Computed values

| compound | theory | remark | highest occupied level relative to the bulk valence band maximum [eV] | lowest empty level relative to the bulk conduction band minimum [eV] |
|---|---|---|---|---|
| twin boundary on the (101) plane of β-Ga₂O₃ | DFT (r2SCAN) | from thin grains and few k-points, so it can be tenths of an eV off | 0.05 | -0.06 |
| asymmetric Σ3 (551̄)/(117) [11̄0] tilt boundary in diamond-cubic silicon | DFT (r2SCAN) | from thin grains and few k-points, so it can be tenths of an eV off; may depend on the cell's size | 0.21 | -0.24 |
| Σ13 (320)[001] symmetric tilt grain boundary in diamond-cubic C | DFT (PBEsol) | from thin grains and few k-points, so it can be tenths of an eV off | -0.07 | -0.65 |
| Σ19 (116)[1-10] symmetric tilt grain boundary in rock-salt MgO | DFT (PBEsol) | from thin grains and few k-points, so it can be tenths of an eV off | 0.72 | -1.30 |
| (210) twin boundary in monoclinic ZrO₂ | DFT (r2SCAN) | from thin grains and few k-points, so it can be tenths of an eV off; the two grains' band edges are offset, which narrows the gap | -0.03 | -0.01 |
| (1̄21) twin boundary in monoclinic HfO₂ | DFT (r2SCAN) | from thin grains and few k-points, so it can be tenths of an eV off; the two grains' band edges are offset, which narrows the gap | -0.03 | -0.27 |
| Σ83 (119)[1-10] symmetric tilt grain boundary in diamond-cubic Ge | DFT (r2SCAN) | from thin grains and few k-points, so it can be tenths of an eV off; a lower structure may exist; may depend on the cell's size | -0.24 | -0.14 |